DFT results

Within evGW@r2SCAN, ordered GaSe0.5S0.5 (P2/m, no. 10) is found to have a theoretical electronic band gap of 2.7 eV. InSeS2 (P1, no. 1) was studied in HSE06+D3(BJ), where its theoretical electronic band gap equals 1.6 eV. Sb3AlAs4 (P3m1, no. 156) (using the In3AlAs4 cell parameters) was studied in HSE06, where its theoretical electronic band gap equals 0.0 eV. Within PBEsol, TiNi4Al5 (P4/mmm, no. 123) (using the CoNi4Al5 cell parameters) is found to have a theoretical electronic band gap of 0.0 eV.